Simulation summary

formula  case  functional  remark  E_seg(Ce) vs. slab center, negative means segregation is favored [eV per Ce]
isolated slab with 6 metal-atom layers built from bulk P42/nmc Hf₀.₅Zr₀.₅O₂ in the (101) orientation  indexed on a 3.6 × 3.6 × 5.2 Å cell, Hf and Zr in alternate planes, bare, doped with 1 Ce for Hf per 45 Å² cell, dopants in the outermost cation layer  PBEsol on r2SCAN+rVV10 geometries  the same calculation in r2SCAN+rVV10 missed its lab check  -1.022